Computed values

1. CoCuSn2 (P-6m2), neutral vacant tin site (next to 6 Co), 32-atom supercell, elemental reference states: DFT-HSE06 (remark: doubtful: it includes the strain energy of another functional's geometry) formation enthalpy 3.4 eV
2. Fe2Co2Al7 (C2/m), (010) surface, 11.1 Å film: DFT-HSE06 near-Fermi-level density of states (DOS, window half-width ≈ 0.2 eV) 0.169 states/eV per atom, electron spin polarization in an energy window around EF 23.86 %, largest atomic spin magnetic moment 2.558 Bohr magnetons
3. La2Fe2GeSi (P4mm), neutral vacant germanium site, 24-atom supercell, elemental reference states: PET-OMat-S (machine-learned potential) formation enthalpy 3.4 eV
4. Pd4BiAs3 (Imm2), (010) surface plane, 6.0 Å slab: optB88-vdW (remark: doubtful: it includes the strain energy of another functional's geometry) surface energy σ 1.2 J m-2